Simulation summary

compound, symmetry, system, theory, remark, result
AlSn3C3N, Pm, -, DFT-r2SCAN, -, hole mass (harmonic mean over directions) 0.334 m_e
Cu2MgSiSe2Te2, Fmm2, -, rVV10+U, -, calculated band gap 0.7 eV
Ba2CuO2F2, I4/mmm, +1.8% shear deformation between [110] and [001], DFT-r2SCAN, without LO-TO splitting, highest zone-center phonon 530 cm-1
MgHg3S4, I-42m, -, DFT-PBEsol, without LO-TO splitting, highest zone-center phonon 334 cm-1
TeSe3O, P1, +2% isotropic strain within the (010) plane, MACE-MPA-0 (machine-learned potential), -, lowest optical phonon at the zone centre (negative if imaginary) 28.07 cm⁻¹
perovskite Ti3AlC, -, +1.2% isotropic strain within the (001) plane, WC, -, "density of states within about 0.2 eV of the Fermi level 0.628 states/eV per atom; mean in-plane stress, positive in tension 4.190 GPa"
Os2B3 (osmium boride), P63/mmc, -, SCAN, -, formation energy -0.2 eV/atom
Ga4NP2As, Pm, -, DFT-r2SCAN, -, lowest optical phonon at the zone centre (negative if imaginary) 72.35 cm⁻¹